First-principles data

PET-OMAD-S+D3(BJ) (machine-learned potential) run on Si₂GeN₄ [P2₁/m, no. 11], +2% [010] uniaxial strain, lateral dimensions fixed finished: lowest optical phonon at the zone centre (negative if imaginary) = 130.3 cm⁻¹